Relaxed structures from a DFT study of the reaction Ge-H* + ZrCl4 → Ge-Cl* + ZrHCl3 (ligand's swap with surface hydrogen) on Ge(100)-(2×1), with one H on each dimer atom

They can include metastable forms and reference structures, such as a clean host or a free molecule. Learned potentials proposed many of the starting structures, and made any amorphous part.

A slab (Cl4Ge56H24Zr), relaxed in r2SCAN+rVV10 with the first 32 atoms held:
85
Lattice="11.3135 0 0 0 11.3135 0 0 0 27.5" pbc="T T F"
H 3.677 0.849 6.007
H 9.331 0.846 6
H 4.808 1.98 6.007
H 10.467 1.982 6
H 0.846 3.674 6
H 6.505 3.677 6.007
H 1.982 4.811 6
H 7.637 4.808 6.007
H 3.674 6.503 6
H 9.334 6.505 6.007
H 4.811 7.639 6
H 10.465 7.637 6.007
H 0.849 9.334 6.007
H 6.503 9.331 6
H 1.98 10.465 6.007
H 7.639 10.467 6
Ge 2.828 0 6.937
Ge 8.485 0 6.937
Ge 0 2.828 6.937
Ge 5.657 2.828 6.937
Ge 2.828 5.657 6.937
Ge 8.485 5.657 6.937
Ge 0 8.485 6.937
Ge 5.657 8.485 6.937
Ge 1.414 1.414 8.352
Ge 7.071 1.414 8.352
Ge 4.243 4.243 8.352
Ge 9.899 4.243 8.352
Ge 1.414 7.071 8.352
Ge 7.071 7.071 8.352
Ge 4.243 9.899 8.352
Ge 9.899 9.899 8.352
Ge 11.29 0.022 9.759
Ge 2.808 2.849 9.758
Ge 8.506 2.807 9.756
Ge 0.022 5.635 9.758
Ge 5.634 5.68 9.759
Ge 2.85 8.464 9.756
Ge 8.462 8.508 9.758
Ge 5.681 11.29 9.758
Ge 4.245 1.411 11.082
Ge 7.07 4.24 11.082
Ge 9.898 7.072 11.083
Ge 1.416 9.901 11.083
Ge 9.895 1.414 11.253
Ge 1.415 4.242 11.252
Ge 4.242 7.075 11.253
Ge 7.072 9.898 11.257
Ge 5.66 2.822 12.445
Ge 8.484 5.656 12.443
Ge 0.001 8.486 12.443
Ge 2.834 11.31 12.445
Ge 8.479 0.004 12.719
Ge 11.312 2.826 12.708
Ge 2.83 5.658 12.708
Ge 5.652 8.492 12.719
Ge 1.495 1.331 13.991
Ge 6.986 1.496 14.017
Ge 4.325 4.161 13.991
Ge 9.815 4.319 13.997
Ge 7.131 6.974 14.001
Ge 1.338 7.156 13.998
Ge 9.996 9.839 14.002
Ge 4.16 9.984 14.017
Ge 9.035 7.935 15.193
Ge 5.105 0.552 15.265
Ge 3.344 2.313 15.25
Ge 7.957 3.359 15.264
Ge 6.186 5.105 15.265
Ge 10.799 6.171 15.257
Ge 2.298 9.013 15.265
Ge 0.552 10.784 15.265
H 5.449 0.207 16.725
H 2.964 2.692 16.691
H 8.339 3.011 16.71
H 5.805 5.451 16.709
H 11.147 5.823 16.713
H 8.664 8.306 16.672
H 2.646 8.632 16.711
H 0.206 11.165 16.71
Cl 5.715 8.416 17.101
Cl 8.554 11.255 17.102
Zr 7.43 9.539 18.245
Cl 8.83 8.139 19.481
Cl 6.266 10.705 19.89

A slab (Cl4Ge56H24Zr), relaxed in r2SCAN+rVV10 with the first 32 atoms held:
85
Lattice="11.3135 0 0 0 11.3135 0 0 0 27.5" pbc="T T F"
H 3.677 0.849 6.007
H 9.331 0.846 6
H 4.808 1.98 6.007
H 10.467 1.982 6
H 0.846 3.674 6
H 6.505 3.677 6.007
H 1.982 4.811 6
H 7.637 4.808 6.007
H 3.674 6.503 6
H 9.334 6.505 6.007
H 4.811 7.639 6
H 10.465 7.637 6.007
H 0.849 9.334 6.007
H 6.503 9.331 6
H 1.98 10.465 6.007
H 7.639 10.467 6
Ge 2.828 0 6.937
Ge 8.485 0 6.937
Ge 0 2.828 6.937
Ge 5.657 2.828 6.937
Ge 2.828 5.657 6.937
Ge 8.485 5.657 6.937
Ge 0 8.485 6.937
Ge 5.657 8.485 6.937
Ge 1.414 1.414 8.352
Ge 7.071 1.414 8.352
Ge 4.243 4.243 8.352
Ge 9.899 4.243 8.352
Ge 1.414 7.071 8.352
Ge 7.071 7.071 8.352
Ge 4.243 9.899 8.352
Ge 9.899 9.899 8.352
Ge 11.291 0.022 9.757
Ge 8.508 2.806 9.757
Ge 2.805 2.851 9.758
Ge 0.02 5.637 9.759
Ge 5.635 5.679 9.757
Ge 2.851 8.463 9.757
Ge 8.463 8.507 9.76
Ge 5.681 11.29 9.757
Ge 4.244 1.412 11.078
Ge 7.07 4.241 11.082
Ge 9.899 7.072 11.091
Ge 1.416 9.9 11.082
Ge 9.898 1.413 11.253
Ge 1.411 4.246 11.254
Ge 4.244 7.072 11.253
Ge 7.072 9.898 11.257
Ge 2.833 -0.001 12.44
Ge 5.658 2.824 12.44
Ge 8.483 5.652 12.45
Ge 0.006 8.487 12.45
Ge 8.48 0.005 12.718
Ge 11.311 2.826 12.71
Ge 2.83 5.659 12.711
Ge 5.652 8.49 12.718
Ge 1.5 1.333 13.99
Ge 6.984 1.5 14.008
Ge 4.324 4.157 13.99
Ge 9.81 4.313 14.007
Ge 7.132 6.973 14.007
Ge 1.344 7.16 14.008
Ge 9.997 9.838 14.007
Ge 4.157 9.987 14.008
Ge 9.049 7.922 15.199
Ge 5.12 0.537 15.267
Ge 3.356 2.301 15.254
Ge 7.947 3.357 15.278
Ge 6.171 5.113 15.273
Ge 10.812 6.158 15.258
Ge 2.301 9.024 15.279
Ge 0.544 10.8 15.273
H 5.489 0.167 16.711
H 2.972 2.685 16.692
H 8.327 2.965 16.714
H 5.747 5.495 16.697
H 11.173 5.796 16.704
H 8.644 8.325 16.657
H 2.693 8.644 16.715
H 0.161 11.225 16.696
Cl 8.314 5.881 18.349
Cl 11.099 8.651 18.34
Cl 7.27 9.718 18.6
Zr 8.905 8.073 18.935
Cl 9.028 7.957 21.255

A slab (Cl4Ge56H24Zr), relaxed in r2SCAN+rVV10 with the first 32 atoms held:
85
Lattice="11.3135 0 0 0 11.3135 0 0 0 27.5" pbc="T T F"
H 3.677 0.849 6.007
H 9.331 0.846 6
H 4.808 1.98 6.007
H 10.467 1.982 6
H 0.846 3.674 6
H 6.505 3.677 6.007
H 1.982 4.811 6
H 7.637 4.808 6.007
H 3.674 6.503 6
H 9.334 6.505 6.007
H 4.811 7.639 6
H 10.465 7.637 6.007
H 0.849 9.334 6.007
H 6.503 9.331 6
H 1.98 10.465 6.007
H 7.639 10.467 6
Ge 2.828 0 6.937
Ge 8.485 0 6.937
Ge 0 2.828 6.937
Ge 5.657 2.828 6.937
Ge 2.828 5.657 6.937
Ge 8.485 5.657 6.937
Ge 0 8.485 6.937
Ge 5.657 8.485 6.937
Ge 1.414 1.414 8.352
Ge 7.071 1.414 8.352
Ge 4.243 4.243 8.352
Ge 9.899 4.243 8.352
Ge 1.414 7.071 8.352
Ge 7.071 7.071 8.352
Ge 4.243 9.899 8.352
Ge 9.899 9.899 8.352
Ge 11.291 0.021 9.758
Ge 8.508 2.806 9.757
Ge 2.805 2.851 9.759
Ge 0.02 5.637 9.76
Ge 5.636 5.679 9.758
Ge 2.851 8.463 9.757
Ge 8.464 8.506 9.76
Ge 5.68 11.29 9.757
Ge 4.244 1.412 11.079
Ge 7.071 4.241 11.083
Ge 9.899 7.072 11.092
Ge 1.416 9.9 11.083
Ge 9.898 1.413 11.253
Ge 1.412 4.245 11.255
Ge 4.245 7.072 11.253
Ge 7.072 9.898 11.257
Ge 2.833 -0.001 12.441
Ge 5.658 2.824 12.441
Ge 8.484 5.652 12.451
Ge 0.006 8.487 12.451
Ge 8.481 0.005 12.718
Ge 11.312 2.826 12.711
Ge 2.831 5.659 12.711
Ge 5.653 8.49 12.718
Ge 1.501 1.333 13.991
Ge 6.985 1.5 14.008
Ge 4.325 4.156 13.991
Ge 9.811 4.312 14.008
Ge 7.133 6.973 14.008
Ge 1.345 7.16 14.008
Ge 9.998 9.839 14.009
Ge 4.158 9.986 14.009
Ge 9.05 7.921 15.199
Ge 5.122 0.536 15.267
Ge 3.357 2.301 15.255
Ge 7.948 3.356 15.279
Ge 6.171 5.113 15.274
Ge 10.814 6.157 15.259
Ge 2.301 9.023 15.28
Ge 0.545 10.8 15.274
H 5.492 0.166 16.71
H 2.973 2.684 16.694
H 8.326 2.964 16.715
H 5.747 5.495 16.698
H 11.173 5.798 16.706
H 8.647 8.324 16.656
H 2.693 8.643 16.716
H 0.162 11.225 16.698
Cl 8.317 5.879 18.347
Cl 11.093 8.655 18.346
Cl 7.259 9.715 18.585
Zr 8.898 8.074 18.932
Cl 9.01 7.962 21.253

A slab (Cl4Ge56H24Zr), relaxed in r2SCAN+rVV10 with the first 32 atoms held:
85
Lattice="11.3135 0 0 0 11.3135 0 0 0 27.5" pbc="T T F"
H 3.677 0.848 6.007
H 9.331 0.846 6
H 4.808 1.98 6.007
H 10.467 1.982 6
H 0.846 3.674 6
H 6.505 3.677 6.007
H 1.982 4.811 6
H 7.637 4.808 6.007
H 3.674 6.503 6
H 9.334 6.505 6.007
H 4.811 7.639 6
H 10.465 7.637 6.007
H 0.848 9.334 6.007
H 6.503 9.331 6
H 1.98 10.465 6.007
H 7.639 10.467 6
Ge 2.828 0 6.937
Ge 8.485 0 6.937
Ge 0 2.828 6.937
Ge 5.657 2.828 6.937
Ge 2.828 5.657 6.937
Ge 8.485 5.657 6.937
Ge 0 8.485 6.937
Ge 5.657 8.485 6.937
Ge 1.414 1.414 8.352
Ge 7.071 1.414 8.352
Ge 4.243 4.243 8.352
Ge 9.899 4.243 8.352
Ge 1.414 7.071 8.352
Ge 7.071 7.071 8.352
Ge 4.243 9.899 8.352
Ge 9.899 9.899 8.352
Ge 11.291 0.021 9.756
Ge 8.508 2.805 9.759
Ge 2.806 2.851 9.758
Ge 0.021 5.636 9.758
Ge 5.636 5.679 9.757
Ge 2.852 8.463 9.759
Ge 8.461 8.509 9.758
Ge 5.68 11.291 9.758
Ge 4.243 1.413 11.082
Ge 7.072 4.244 11.082
Ge 9.897 7.073 11.082
Ge 1.412 9.898 11.082
Ge 9.899 1.409 11.253
Ge 1.414 4.243 11.252
Ge 4.247 7.071 11.253
Ge 7.07 9.9 11.257
Ge 2.828 -0.001 12.443
Ge 5.657 2.829 12.443
Ge 8.482 5.662 12.444
Ge 11.308 8.488 12.444
Ge 11.312 2.827 12.708
Ge 2.83 5.658 12.708
Ge 5.663 8.481 12.719
Ge 8.489 11.307 12.719
Ge 1.491 1.329 13.997
Ge 7.01 1.511 14.001
Ge 4.328 4.166 13.997
Ge 9.817 4.324 13.99
Ge 7.155 6.988 14.016
Ge 1.333 7.153 13.99
Ge 9.982 9.815 14.016
Ge 4.146 9.96 14.001
Ge 5.107 0.549 15.193
Ge 10.798 6.172 15.25
Ge 3.342 2.315 15.258
Ge 7.956 3.38 15.263
Ge 6.185 5.126 15.264
Ge 9.037 7.932 15.262
Ge 2.277 9.014 15.264
Ge 0.531 10.785 15.264
H 5.479 0.178 16.673
H 2.994 2.662 16.714
H 8.338 3.034 16.708
H 5.805 5.473 16.711
H 11.177 5.793 16.691
H 8.692 8.279 16.721
H 2.623 8.633 16.709
H 0.183 11.165 16.709
Cl 8.43 0.069 17.092
Cl 5.587 8.541 17.088
Zr 6.724 10.245 18.235
Cl 5.333 0.322 19.491
Cl 7.898 9.067 19.863
